Simulation summary

According to transition-state theory on RPBE//r2SCAN+rVV10, the reaction O-H* + SiCl4 → O-SiCl3* + HCl (first ligand exchange) on chlorinated α-Al2O3(0001) carrying 5.1 terminal Cl and 5.1 μ-OH groups per nm² (cell area 1.37 nm²) (remark: r2SCAN+rVV10 missed its lab check on barriers) has a log10 reaction rate (s⁻¹ per free site, from the gas, 1 Torr, 100 °C) of -57.9, a log10 reaction rate (s⁻¹ per free site, from the gas, 1 Torr, 200 °C) of -45.6, a log10 reaction rate (s⁻¹ per free site, from the gas, 1 Torr, 300 °C) of -37.5 and a log10 reaction rate (s⁻¹ per free site, from the gas, 1 Torr, 400 °C) of -31.8.

According to harmonic transition-state theory on RPBE//rev-vdW-DF2, Mo(OH)Cl4* + H* → MoCl4* + H2O* on Si-terminated Mo5Si3(110) (remark: the barrier may be far too high, as the path may not begin at the reactant's lowest pose; only an estimate, as no saddle converged; further bonds break past the saddle) has a log10 of the forward rate constant in s⁻¹ at 200 °C, per site at unit coverages of -4.2, a log10 of the forward rate constant in s⁻¹ at 300 °C, per site at unit coverages of -0.8 and a log10 of the forward rate constant in s⁻¹ at 400 °C, per site at unit coverages of 1.6.

At the harmonic transition-state theory on optB88-vdW//rev-vdW-DF2 level, the dissociation of adsorbed CH2CHCHC into adsorbed CHCHCHC and H on Co(0001) (remark: the same calculation in rev-vdW-DF2 missed its lab check on barriers) shows a log10 kf(200 °C) in s⁻¹ of 8.3, a log10 kf(300 °C) in s⁻¹ of 9.1, a log10 kf(400 °C) in s⁻¹ of 9.7 and a log10 kb (s⁻¹ per site, unit coverages) at 300 °C of 7.6.

At the r2SCAN ΔSCF on r2SCAN+rVV10 geometries level, a Cl atom (bonded to Al, and to Zr of the surface; one of 2 alike) of intact adsorbed AlCl3 on bare monoclinic ZrO2(-111) (coverage 0.75 per nm²) (remark: not checked against measurements; at best metastable, as a reacted form is lower) shows a chemical shift ΔEb of the chlorine 2p3/2 binding energy relative to chlorine bonded to aluminum in AlCl3 vapour of -2.08 eV, an initial-state component of the Cl 2p3/2 binding energy shift with respect to Cl bound to Al in gaseous AlCl3 of -0.64 eV and a Cl 2p3/2 BE shift due to final-state effects, referenced to Cl bound to Al in AlCl3 vapor of -1.44 eV.

At the DFT (r2SCAN) level, a near-interface Si dangling bond (three N neighbours) with an extra S, SiO2 on Si3N4 (6.8 Å from interface 1 on the amorphous Si3N4 side) (remark: one site in one model; one charge is only metastable; the glass itself may hold the carrier; a lower structure may be missing; the passivant also bonds to other atoms; its rebonding leaves an atom further out short of a bond; the same calculation in HSE06 missed its lab check) shows a (+2/+1) charge transition level above the a-Si3N4 VBM of -0.72 eV.

At the harmonic transition-state theory on r2SCAN+rVV10//rev-vdW-DF2 level, the reaction Rh(C2H4)2(Cp)* → Rh(C2H4)(Cp)* + C2H4* on Rh(211) precovered with 11.2 H per nm² (1.78 nm² cell) (remark: the same calculation in rev-vdW-DF2 missed its lab check on clean surfaces' barriers; the slab's lower magnetic state isn't used; may be too fast, as any rise to the separated fragments isn't counted; further bonds break past the saddle) shows a log10 of the reactive sticking probability at 300 °C, assuming no blocking by the layer of 0.0.

According to LAK with a full core hole on r2SCAN geometries, an O atom (of a hydroxyl; neighbours In at 2.19 Å (which has 5 O), In at 2.27 Å (6 O), In at 2.29 Å (6 O); H at 0.987 Å; 0.99 Å from the defect) at interstitial H (charge +1; as a hydroxyl; nearest metals In at 2.6 Å, In at 2.7 Å, In at 2.8 Å, Zn at 3.0 Å and In at 3.1 Å) in amorphous In-Zn mixed oxide with a molar In-to-Zn ratio of 1:1 (spectrum broadened by 1 eV, photon energies calibrated using the experimental ZnO peak) (remark: not checked against measurements; a learned potential made the glass) has a X-ray absorption cross-section σ at O K-edge peak 1 of 3 of 0.64 Mb, a σ_abs at O K-edge peak 2 of 3 of 1.08 Mb and a photoabsorption cross-section σ at the 3rd of 3 O K-edge peaks of 1.14 Mb.

At the hybrid DFT (HSE06) level, Au on Al's site in luzonite Ga3AlAs4 (P-43m) (an ordered alloy, with the pure elements as reservoirs) (remark: not checked against measurements) shows a defect formation energy at mid-gap of 2.62 eV, a favoured charge state with the Fermi energy at the middle of the band gap of -2 e, an E_form at the VBM (q = -1) of 3.47 eV and an E_form at the VBM (q = -2) of 4.29 eV.

According to DFT (r2SCAN), Co interstitial in a-MgSiO3 (defect charge +2, energetically preferred site of each cell, arithmetic mean over cells) (remark: a learned potential made the glass) has a net atomic charge of Co from Bader analysis of 1.40 e and a total magnetization of 3 μB.

At the r2SCAN+rVV10 on r2SCAN geometries level, the recoil ejection of HfF from the surface of hydroxylated monoclinic HfO2(-111), with 2.3 terminal OH and 2.3 bridging OH per nm², then modified (OH replaced by F: 3.1 per nm²) (kick along the outward normal to the group HfF as a whole with ligands that it shared with its neighbours, which has 6 Hf-O and 1 F-Hf bonds to the surface and whose Hf lies 2.01 Å below the highest atom, 1.31 nm² cell at 0 K) (remark: not checked against measurements) shows an unrelaxed removal energy of neutral HfF (all atoms fixed) of 24.23 eV.

At the RPBE//rev-vdW-DF2 level, the reaction Co(CO)4* → Co(CO)3* + CO* on Al/Co-terminated CoAl(110) precovered with 17.6 Co per nm² (0.91 nm² cell) (remark: may include the slab's own magnetism) shows an ETS − E(gas-phase reactant) of -1.47 eV.

According to PBEsol ΔSCF on r2SCAN+rVV10 geometries, a C atom (bonded to O and Co; one of 2 alike) of intact adsorbed CoCp(CO)2 on dried amorphous SiO2, with strained, exposed Si and 1.4 free OH per nm² (coverage 0.69 per nm²) (remark: not checked against measurements; one small patch, and a learned potential made the glass; the surface is metastable, as it has a lower form; at best metastable, as a reacted form is lower; less sure, as electrons probably drifted into a level that the hole pulls down) has a core-level C 1s binding-energy shift (relative to C bonded to O and Co in gaseous CoCp(CO)2) of 1.06 eV.

At the r2SCAN+rVV10 level, a shorted capacitor of polar (Pca21) Hf0.5Zr0.5O2 (001) between O-ended RuO2(100) electrodes (10 cation planes thick, ordered alloy, rutile RuO2 strained to fit the film, abrupt single-domain model, polarization counted from cubic fluorite, at the interface that the polarization points away from) (remark: not checked against measurements; the film reconstructed here) shows an interfacial O–Ru contact density (O in the film, Ru in the electrode) of 7.6 per nm², a d_min(O_film–Ru_electrode) of 1.82 angstrom, an average O–Ru contact length (O in the film, Ru in the electrode) of 1.91 angstrom, an interfacial Hf–O contact density (Hf in the film, O in the electrode) of 6.3 per nm², a d_min(Hf_film–O_electrode) of 2.12 angstrom and an average Hf–O contact length (Hf in the film, O in the electrode) of 2.35 angstrom.

According to hybrid DFT (HSE06), Hf0.75Zr0.25O2 (Pca2₁) doped with Ge at 3.12% of the cation sublattice (no applied stress, one SQS realization with cell contents Hf23Zr8GeO64) (remark: not checked against measurements) has a Hill-averaged bulk modulus of 200 GPa and a Hill average of the shear modulus, μH of 107 GPa.

At the DFT (PBEsol) level, the band of the Ge-B stretch of BH2 bonded to Ge and Si (mixed with the bend of SiH bonded to B and two Si; skeletal bend at SiH bonded to B and two Si; the lower in wavenumber of 2 such; one mode per cell) at the reacting site after the step BH3(g) → BH2* + H* (at the two atoms of one dimer (bare Si and bare Ge)) on otherwise H-covered Si(001)-2×1 (2.4 nm² cell) (remark: other bonds also changed, which the equation doesn't show; the product may have lower forms) shows a ν̃_harm of 518 cm-1.

At the DFT (r2SCAN) level, NbSi2 (niobium disilicide) (P6222) (C40 structure, uniaxial tension along [2-1-10], all other stress components relaxed) shows a lateral strain normal to both the tensile axis and [0001] at 15% elongation of -1.3 %, a lateral strain normal to both the tensile axis and [0001] at 17.5% elongation of -1.5 %, a lateral strain normal to both the tensile axis and [0001] at 20% elongation of -1.5 % and a lateral strain normal to both the tensile axis and [0001] at 22.5% elongation of -1.3 %.

At the DFT (LDA) level, zinc-blende-type AlN alloyed with In and La at cation fractions of 8.33% and 8.33%, respectively (no applied stress, one SQS realization with cell contents Al40In4La4N48) (remark: the same calculation in HSE06 missed its lab check) shows a computed E_gap (counting any defect levels) of 2.3 eV.

According to r2SCAN+rVV10, the etch step (*Ge)2(*GeH)Ge(OH) + HBr(g) → (*Ge)2(*GeH)GeBr + H2O(g) (HBr replacing OH) on Ge(100)-2×1 with each dimer capped by one OH and one H and all OH aligned along one side of the row (Ge site (starting bonds O 1.80, Ge 2.44, Ge 2.45, Ge 2.52 Å) whose 1.80 Å bond is broken, cell area 1.28 nm²) (remark: this method missed its lab check on barriers; a higher saddle may lie on the way; the saddle covers only a later part of the step) has an E(TS) − E(separated reactants) of -0.79 eV and an overall Ea (max. rise from any state to a later one, incl. desorption) of 0.62 eV.

According to r2SCAN+rVV10, a Te_Se center in As2Se3 (arsenic triselenide) (C2/m) (Wyckoff letter i, multiplicity 4, bonded to 3 As, mean bond length 2.62 Å) has a d_min(Te–As), q = 0 of 2.69 angstrom and a Te off-site displacement, q = 0 of 0.20 angstrom.

According to r2SCAN with half a core hole, an O atom (neighbours Ga at 1.90 Å (which has 4 O), In at 2.02 Å (4 O), In at 2.07 Å (5 O)) in InGaZnO4 (amorphous, low density, 4.75 g/cm³) (pristine structure from quench run 8, 1 eV line broadening, absolute energy scale set by the measured peak of ZnO) (remark: not checked against measurements; a learned potential made the glass) has a X-ray absorption cross-section σ at O K-edge peak 1 of 4 of 0.87 Mb, a σ_abs at O K-edge peak 2 of 4 of 1.16 Mb, a photoabsorption cross-section σ at the 3rd of 4 O K-edge peaks of 0.57 Mb and an O K-edge XAS peak cross-section (peak 4 of 4) of 0.56 Mb.

At the harmonic transition-state theory on r2SCAN+rVV10//rev-vdW-DF2 level, the reaction CCHCC* → CCCC* + H* on Al/Ru-terminated RuAl(110) (remark: the same calculation in rev-vdW-DF2 missed its lab check on barriers; the slab's lower magnetic state isn't used) shows a log10 kf(200 °C) in s⁻¹ of 2.8, a log10 kf(300 °C) in s⁻¹ of 4.6, a log10 kf(400 °C) in s⁻¹ of 5.8 and a log10 kb (s⁻¹ per site, unit coverages) at 300 °C of 4.2.

According to HSE06 on r2SCAN geometries, a Zn atom (neighbours O at 1.98, 1.99, 1.99 and 2.08 Å; H at 1.83 Å; nearest metal Zn at 2.91 Å; 1.83 Å from the defect) at interstitial H (charge -1; as H on metal; nearest metals Zn at 1.8 Å, In at 1.9 Å, In at 2.3 Å, Zn at 2.8 Å and Zn at 3.2 Å) in amorphous In-Zn mixed oxide with a molar In-to-Zn ratio of 1:2 (remark: such values missed their lab check; a learned potential made the glass; usually not the lowest form at this charge; includes a lasting rearrangement of the glass) has a ⁶⁷Zn C_Q of -13.6 MHz and an asymmetry ηQ of the quadrupole coupling tensor of 0.68.

According to DFT (r2SCAN), an O atom (bonded to 3 In and 1 Zn; 3.89 Å from the defect) at an O vacancy holding one H (charge -1; as H on metal; the missing O was bonded to 1 In, 1 Ga and 1 Zn; nearest metals Ga at 1.7 Å, In at 2.2 Å, Zn at 2.4 Å, Zn at 3.1 Å and Zn at 3.2 Å) in amorphous In-Ga-Zn oxide (In:Ga:Zn = 1:1:2) (remark: not checked against measurements; a learned potential made the glass; it may ionize in a larger cell; metals trap two of the electrons, and in HSE06 such forms are almost never as stable as charge +1; without the cell's charged background, about 0.2 eV higher per unit of positive charge; with the core hole its sign may differ) has an initial-state O 1s core-level shift (CLS) from the mean O binding energy in the defect-free film of -0.35 eV and an initial-state ΔBE(O 1s) vs. the same atom without the defect of -0.15 eV.

According to DFT (r2SCAN), Hf on Al's site next to Si on Al's site in wurtzite AlN (P63mc) (charge 0) has a QTAIM charge of a single N atom 1.5 Å away from the defect centre of -2.21 e, a QTAIM charge of a single Al atom 2.4 Å away from the defect centre of 2.38 e, a N Bader charge averaged over 2 atoms of the type with the lower signed value among 2 types 2.5 Å from the defect center of -2.38 e, a mean Bader charge on the 2 N atoms in the higher-valued of 2 groups at 2.5 Å from the defect centre of -2.21 e, a QTAIM charge of a single Al atom 2.7 Å away from the defect centre of 2.40 e and a QTAIM charge of a single N atom 3.3 Å away from the defect centre of -2.33 e.

At the r2SCAN on HSE06 geometries level, Al_Zr–La_Zr in ordered Hf0.5Zr0.5O2 (Pc) (polar orthorhombic phase, Hf and Zr in alternate (001) planes, charge -1, spin 1/2, about C1 symmetry, nucleus: Hf with 7 O at 2.05 to 2.30 Å, 2.14 Å from the atom with the most spin) (remark: this charge is never the stable one; the isotropic part lacks core polarization) shows a Hf-177 isotropic HFCC of 5.61 MHz and a ¹⁷⁷Hf dipolar HFC A_dip (A∥ = A_iso + 2A_dip) of 3.15 MHz.

At the rev-vdW-DF2 level, the band of the symmetric C-H stretch of CH3 bonded to N (2 modes per cell) at the reacting site before the step SiMe3* → SiMe2* + Me* (earlier: SiMe3(NMe2) dissociates at its bond to NMe2) on clean Al(111) (1.1 nm² surface cell) (remark: not checked against measurements) shows an infrared band strength per cell for out-of-plane polarisation of 10 km/mol.

At the optB86b-vdW on r2SCAN geometries level, Ga migration by the vacancy mechanism in OsAl (Pm-3m) (on Os's site, paired with a vacancy of Os) (remark: not checked against measurements; an upper bound; activation energies built on it missed their lab check) shows an activation energy for migration in three dimensions of 2.98 eV and a highest transition-state energy among the impurity hops, referenced to the ground-state impurity–vacancy complex of 2.24 eV.

According to r2SCAN+rVV10//rev-vdW-DF2, SiCl4 on the Si-terminated tetragonal WSi2(112) surface at an initial N coverage of 7.2 atoms/nm² (supercell area of 1.24 nm²) (remark: the same calculation in rev-vdW-DF2 missed its lab check on clean surfaces; the surface itself rearranges) has a ΔE_ads (negative for stable adsorption) of -0.58 eV and an E_ads − E_ads(clean surface), positive if weaker of -0.15 eV.

At the r2SCAN + Landauer transport level, Cl substituting for Cu at the Σ5 (310)[001] symmetric tilt grain boundary in θ-CuAl2 (2.2 solute atoms per nm²) (remark: this method missed its lab check on pure metals' clean boundaries; may include another fault beside the boundary; the solute changed the boundary's structure; may not be converged) shows an additional specific resistance due to the solute of 0.727 fΩ m², an area-normalized resistance of 1.23 fΩ m², an average probability of electron reflection of 53.2 % and a Landauer–Büttiker conductance per unit area of 0.4324 ×10¹⁵ S/m².

According to DFT (PBEsol), zinc-blende-type AlN alloyed with Be and Zr at cation fractions of 4.17% and 4.17%, respectively (no applied stress, one SQS realization with cell contents Al44Be2Zr2N48) (remark: not checked against measurements) has an energy relative to the wurtzite-type (B4) structure of 58.3 meV per formula unit.

At the DFT (r2SCAN) level, a Zn atom (bonded to 4 O; 3.82 Å from the defect) at an O vacancy (charge +2; the missing O was bonded to 3 In and 1 Zn; nearest metals Zn at 2.1 Å, In at 2.2 Å, In at 2.4 Å, In at 2.6 Å and In at 3.5 Å) in a-InGaZnO (In:Ga:Zn = 2:1:3) (remark: not checked against measurements; a learned potential made the glass; includes a lasting rearrangement of the glass; without the cell's charged background, about 0.2 eV higher per unit of positive charge; with the core hole its sign may differ) shows an initial-state Zn 1s core-level shift (CLS) from the mean Zn binding energy in the defect-free film of 0.43 eV and an initial-state ΔBE(Zn 1s) vs. the same atom without the defect of 0.11 eV.

At the optB88-vdW//rev-vdW-DF2 level, the reaction Ru(acac)2(CO)2* → Ru(CH3C(O)CHC(CH2)O)(acac)(CO)2* + H* on Ru(10-15) precovered with 1.2 acac per nm² (1.69 nm² cell, acac: acetylacetonate) (remark: the same calculation in rev-vdW-DF2 missed its lab check on clean surfaces' barriers) shows an activation energy from the adsorbed reactant of 0.30 eV.